Simulation summary

underdense amorphous InGaZnO4 of density 4.75 g/cm³, O atom (of a hydroxyl; neighbours Ga at 1.93 Å (which has 4 O), In at 2.13 Å (5 O); H at 1.000 Å; 1.0 Å from the defect) at interstitial H (charge -1; as a hydroxyl; nearest metals Ga at 2.4 Å, In at 2.5 Å, Zn at 2.7 Å, In at 2.9 Å and In at 3.0 Å) by HSE06 on r²SCAN geometries (remark: such values missed their lab check; a learned potential made the glass; metals trap two of the electrons, and in HSE06 such forms are almost never as stable as charge +1) -> ¹⁷O quadrupolar coupling constant C_Q -4.14 MHz, EFG asymmetry parameter η 0.66